First-principles data

Q: What does r2SCAN give for the F_{O}–V_{Si} center in zircon (ZrSiO₄) (charge state -3)?
A: The Bader charge of one O atom 2.0 Å from the defect center is -1.15 e, the mean QTAIM charge q(O) of 2 atoms 2.3 Å from the centre of the defect is -1.16 e, the Bader charge of one Zr atom 2.4 Å from the defect center is 2.74 e, the Bader charge of one Zr atom 2.8 Å from the defect center is 2.75 e, the mean QTAIM charge q(O) of 2 atoms 3.0 Å from the centre of the defect is -1.48 e and the mean QTAIM charge q(O) of 2 atoms 3.1 Å from the centre of the defect is -1.48 e.

Task: estimate the r²SCAN+rVV10 result for ZrCl₄ on the GaN(101̄0) surface, terminated by F on the outermost Ga and H on the outermost N, one per atom (adsorbed without dissociation, 1.01/nm²) (remark: at best metastable, as a reacted form is lower in r2SCAN+rVV10).
Answer: total Bader charge summed over the adsorbate atoms, net of nuclear charge 0.03 e and adsorption-induced change in vacuum level, ΔE_vac 0.81 eV

Task: estimate the optB88-vdW on rev-vdW-DF2 geometries result for an ordered monolayer of the amine C4H11N (R-NH2 → RNH2*, R = butyl) on Re(0001) (clean surface) (packing density 3.81 molecules/nm², 1 per supercell) (remark: not checked against measurements).
Answer: average reaction energy per adsorbate (uncoated surface and gas as reference, negative = favourable) -1.43 eV

Task: estimate the r2SCAN result for an O atom (bonded to 1 In and 2 Ga at 1.88 to 2.06 Å) in amorphous ternary oxide containing indium and gallium in a mole ratio of 1 to 2 (sample 8, generated by quenching, no defect introduced) (remark: such values missed their lab check; a learned potential made the glass).
Answer: ¹⁷O quadrupole coupling C_Q (eQV_zz/h) 5.73 MHz and η (EFG) 0.42

Q: What does PBEsol ΔSCF on r²SCAN+rVV10 geometries give for an Al atom (in C2H6Al; bonded to 2 C, and to 2 O of the surface) of reacted AlMe3 (split into C2H6Al (on O) and CH3 (on Zn)) on hydroxylated wurtzite ZnO(0001), with 5.6 bridging OH per nm² (coverage 0.92 per nm²) (remark: not checked against measurements; the slab has an unscreened polarization field; other products may be lower)?
A: The XPS chemical shift of Al 2p3/2 with respect to Al bound to 3 C in gaseous trimethylaluminium is -3.27 eV.

Q: What does PBEsol give for a lone Ir ad-atom on Ag(100) (remark: the same calculation in r2SCAN+rVV10 missed its lab check on barriers; functionals disagree on its spin)?
A: The E_d (hopping, easiest direction) is 1.338 eV and the exchange diffusion barrier with a surface atom is 0.425 eV.

Task: estimate the DD-r²SCAN + one-dimensional multiphonon theory with HSE06 coupling result for interstitial H in rhombohedral LaAlO3 (R-3c) (net spin 1 μB at charge 0 and 0 μB at charge -1) (remark: one charge is never the lowest (negative U); one vibration describes it poorly; from an extrapolated curve; such values missed their lab check badly, and real capture can be far faster).
Answer: electron capture cross-section σ_n at 300 K via direct multiphonon emission, defect charge q = 0 before capture 1.1e-14 cm²

Task: estimate the ωB97M-V/C-PCM//B3LYP-D4 result for aqueous Si–Si hydrolysis of the silicon model cluster SiH(SiH₃)₂–SiH₃ (microsolvated by 6 additional waters, in pure water, associative channel) (remark: this method missed its lab check).
Answer: free energy of activation ΔG_act (25 °C, max. rise from reactants or any prior minimum) 149.9 kJ mol⁻¹ and per-bond log10 TST rate (rate in s⁻¹) in water alone at T = 25 °C -13.5

Task: estimate the HSE06 result for Mg_{Zr} in monoclinic zirconium(IV) oxide (No. 14) (net magnetization 0 μB (q = 0), 1 μB (q = -1)) (remark: one charge is never the lowest (negative U); one vibration describes it poorly; the host also self-traps holes; from an extrapolated curve; such barriers missed their lab check, and real ones can be far lower).
Answer: hole capture barrier from Marcus theory (initial charge state -1) 0.21 eV

Q: What does B3LYP-D4/C-PCM give for transition state 2 of the aqueous Si(NH₂)₃-NH₂ + NH₃ reaction (Si-N cleavage, silicon nitride cluster model) (3 further explicit waters, etchant at 1 mol/L, associative path; at this point: H transfer)?
A: The Si–N distance to the leaving group is 1.880 angstrom and the magnitude of the imaginary frequency ν‡ is 972 cm^-1.

Task: estimate the HSE06 on r²SCAN geometries result for diffusion of interstitial Ti in Nb₄N₃ (No. 139) (remark: not checked against measurements; a hybrid on so coarse a k-mesh is unreliable in a metal).
Answer: E_m in the (001) plane 1.95 eV

Task: estimate the HSE06 result for the Sc_{Mg}–Ti_{Mg} center in periclase (magnesium monoxide) (charge +1, spin 1, about C2v symmetry, nucleus: O with 5 Mg at 2.10 to 2.13 Å and 1 Ti at 2.13 Å, 2.13 Å from the atom with the most spin, mean of 2 alike).
Answer: ¹⁷O A-tensor eigenvalue of smallest magnitude 1.91 MHz, ¹⁷O HFC principal value A_ii (second largest in magnitude) 2.72 MHz, ¹⁷O HFC principal value A_ii (greatest in magnitude) -3.33 MHz and A_iso^core(¹⁷O) 0.63 MHz

Task: estimate the r2SCAN result for Se_{O} in β-gallium sesquioxide (3-coordinate O site, mean O–Ga bond length 1.91 Å, spin-only moments 1 μB (charge +3) and 0 μB (charge +2)) (remark: one charge is never the lowest (negative U); the host also self-traps holes; from an extrapolated curve; such barriers missed their lab check, and real ones can be far lower).
Answer: hole capture barrier from Marcus theory (initial charge state +2) 0.22 eV

Task: estimate the HSE06 result for an O vacancy with added NH near the interface of monoclinic HfO₂(001) on amorphous SiO₂ (0.7 Å from interface 1 in m-HfO₂) (remark: one site in one model; the passivant doesn't stay bonded at the defect; not checked against measurements).
Answer: binding energy (positive if bound) relative to a free NH radical (Fermi level at the CBM of monoclinic HfO2) 7.71 eV

Q: What does HSE06 band edges on the r²SCAN+rVV10 line-up give for a ferroelectric Pca2_1 ZrO₂(001) film sandwiched between Ti-terminated TiN(111) electrodes under short-circuit conditions (8 cation planes thick, rock-salt TiN strained to fit the film, abrupt single-domain model, polarization counted from cubic fluorite, with 1/2 N added for each outermost cation at its top interface, polarized away from the top interface) (remark: this method missed its lab check; a band edge is near the Fermi level in r2SCAN+rVV10, so carriers may spill into the film; electrons in the film probably pin an interface's barrier)?
A: The conduction-band offset from the electrode Fermi level (P away from the interface) is 1.34 eV, the electron Schottky barrier height with polarization pointing toward the interface is 0.66 eV, the hole Schottky barrier height with polarization pointing away from the interface is 4.23 eV and the hole Schottky barrier height with polarization pointing toward the interface is 4.90 eV.

Q: What does transition-state theory on HSE06-D3(BJ)//r²SCAN+rVV10 give for the ligand transfer F* + SiCl3(CH3) → Cl* + SiFCl2(CH3), which hands Cl to a top La atom (originally bonded to 9 F) on LaF₃(0001) (surface unit cell of 1.33 nm²) (remark: r2SCAN+rVV10 missed its lab check on barriers; other bonds change too; this method's largest rise lies between other states)?
A: The lg(r/s⁻¹) per free surface site at 350 °C, starting from the gas at a pressure of 1 Torr is 4.4.

Task: estimate the PBEsol result for the band of the antisymmetric Si-N stretch of N bonded to Hf and two Si (one mode per cell) at the reacting site before the step N-HfCl(NH2)2* + NH3 → N-Hf(NH2)3* + HCl (earlier: HfCl4 binds at N-H and loses Cl as HCl, then NH3 replaces the grafted group's Cl with NH2, releasing HCl (twice)) on NH₂/NH-terminated β-Si₃N₄(0001) (6.0 NH₂ nm⁻², 6.0 NH nm⁻²) (1.5 nm² supercell).
Answer: average length of the stretching bonds 1.693 angstrom

Q: What does G0W0@ωB97X-D3(BJ)//ωB97X-D3(BJ) give for gaseous Ga(NEtMe)2 (name: bis(ethylmethylamido)gallium) (remark: not checked against measurements)?
A: The ionization energy of occupied level 19, counted from the highest, degenerate levels grouped is 16.3 eV, the ionization energy of occupied level 20, counted from the highest, degenerate levels grouped is 19.1 eV, the ionization energy of occupied level 21, counted from the highest, degenerate levels grouped is 19.4 eV, the ionization energy of occupied level 22, counted from the highest, degenerate levels grouped is 21.4 eV, the ionization energy of occupied level 23, counted from the highest, degenerate levels grouped is 23.7 eV and the ionization energy of occupied level 24, counted from the highest, degenerate levels grouped is 23.9 eV.

Q: What does rev-vdW-DF2//r²SCAN+rVV10 give for the reaction H2(g) + CH3* → H* + CH4(g) (exchange with a surface group; the molecule's H atom bonds to the surface group's C atom, and the rest of the molecule stays on the surface) at a surface Ga atom on otherwise clean GaP(110) (a neighbouring P bears H, 1.25 nm² cell) (remark: not checked against measurements; a state may be no true minimum)?
A: The activation energy from the adsorbed state is 1.30 eV and the overall ΔE‡ including the desorption step (greatest rise from any state to any that follows it) is 1.30 eV.

Q: What does LAK ΔSCF on r²SCAN geometries give for a Ga atom (neighbours O at 1.84, 1.85, 1.85 and 1.86 Å; nearest metal Ga at 2.98 Å) in amorphous In-Ga-Zn-O (In:Ga:Zn = 3:2:1) (sample 4, generated by quenching, no defect introduced) (remark: not checked against measurements; a learned potential made the glass)?
A: The core-electron binding energy shift ΔCEBE of Ga 2p from the Ga mean in the defect-free film is -0.21 eV.

Task: estimate the PBE0-D3(BJ)//ωB97X-D3(BJ) result for the gas-phase protolysis WO(OH)3Cl + H2O → WO(OH)4 + HCl (remark: the same calculation in ωB97M-V missed its lab check on activation energies; the saddle lies below the separated products).
Answer: Δ‡H at 298 K (singlet PES, referenced to separated reactants) -0.9 kJ mol⁻¹

Q: What does r2SCAN give for the recoil ejection of Hf from the surface of monoclinic HfO₂(1̄11) with a hydroxylated surface of 2.3 μ1-OH and 2.3 bridging OH per nm², in which 0.8 OH per nm² were replaced by Br (θ = 0° kick along the outward normal to Hf, anchored by 6 Hf-O and 1 Hf-Br bonds, 2.12 Å below the highest atom, 1.31 nm² cell, 0 K) (remark: on a coarse k-mesh that may miss the band edges)?
A: The theoretical E_g (slab, before recoil) is 4.52 eV.

Q: What does RPBE on r²SCAN geometries give for vacancy-mediated migration of Y in dititanium nitride (No. 136) (Ti-site substitutional–vacancy pair, vacancy also on the Ti site) (remark: the same calculation in r2SCAN missed its lab check)?
A: The E_a for diffusion at constant c_v is 1.96 eV.

Q: What does rev-vdW-DF2 on r²SCAN+rVV10 geometries give for one niobium atom on free-standing monolayer 1H-MoTe₂ with one molybdenum vacancy (remark: not checked against measurements; leaving the opening costs more)?
A: The ΔE‡ for passage through the sheet from the most stable site is 7.20 eV.

Task: estimate the r²SCAN+rVV10 on r²SCAN geometries result for an extra Mg atom in amorphous SiOₓ with x = 1.75 (charge 0, mean over cells) (remark: not checked against measurements; the glass is a bond-switching model; an electronic state is unsure).
Answer: E_m for migration 10 Å away from the lowest-energy site 2.72 eV

Q: What does binary-encounter-Bethe (BEB) theory on G0W0 levels//ωB97X-D3(BJ) give for gaseous Ga(AsH3) (name: (arsine)gallium) (remark: not checked against measurements)?
A: The electron-impact TICS at 50 eV is 10.3 Å², the electron-impact TICS at 70 eV is 10.1 Å², the electron-impact TICS at 100 eV is 9.20 Å², the electron-impact TICS at 200 eV is 6.87 Å², the electron-impact TICS at 500 eV is 4.02 Å² and the electron-impact TICS at 1000 eV is 2.49 Å².

Task: estimate the RPBE result for the Ti_{Ta}–V_{Ta} center in bcc elemental tantalum (in the lowest-energy configuration along its migration path) (remark: a rival form or path lies close; the same calculation in PBEsol missed its lab check).
Answer: trace of the relaxation volume tensor -8.9 Å³

Q: What does harmonic transition-state theory on optB88-vdW//rev-vdW-DF2 give for the reaction H2* → 2 H* on Ru/Si-terminated CsCl-type RuSi(110) precovered with 14.4 Si per nm² (0.97 nm² cell) (remark: the same calculation in rev-vdW-DF2 missed its lab check on clean surfaces' barriers; the surface itself rearranges)?
A: The log10 of the reverse rate constant in s⁻¹ at 300 °C, per site at unit coverages is 0.7.

Task: estimate the r²SCAN-D4//ωB97X-D3(BJ) result for the abstraction reaction MoO₂F₂ + SiCl₃ → MoO₂F + SiCl₃F in the gas phase (remark: the same calculation in ωB97M-V missed its lab check on transition metals' reaction enthalpies).
Answer: ΔH of reaction at 298 K -62.4 kJ mol⁻¹

Q: What does r²SCAN+rVV10 give for a shorted capacitor of polar (Pca21) Hf0.5Zr0.5O2 (001) between Si-ended CoSi2(001) electrodes (8 cation planes thick, ordered alloy, fluorite-type CoSi2 strained to fit the film, abrupt single-domain model, polarization counted from cubic fluorite, with 1/2 O removed and 1/2 N added for each outermost cation at its top interface) (remark: not checked against measurements; the electrode is strained by up to 5.1%)?
A: The difference in electron barrier height averaged over both contacts (upward minus downward polarisation) is 0.28 eV, the ΔE (P_up state minus P_down state) is 0.14 J/m2 and the top-electrode voltage that equalises the energies of the two polarisation states (to first order) is -0.12 V.

Task: estimate the r2SCAN result for Bᵢ in tungsten mononitride (No. 221) (B₂H₆/H₂ atmosphere at 1 bar per gas, in the absence of compound formation) (remark: not checked against measurements; beyond the dilute limit, so only a formal value).
Answer: log₁₀ solubility of B (B/host atomic ratio) at 100 °C 8.6, log₁₀ solubility of B (B/host atomic ratio) at 400 °C 6.6 and log₁₀ solubility of B (B/host atomic ratio) at 800 °C 5.8

Q: What does HSE06 give for Fe_{C} in diamond (carbon) (lowest-energy configuration for each charge state)?
A: The (-/0) CTL above the VBM is 3.99 eV, the pressure coefficient of the energy separation from the VBM up to the (0/-1) level is 5 meV/GPa and the pressure dependence of the (0/-1) level depth below E_C, d(E_C − E_T)/dP is 0 meV/GPa.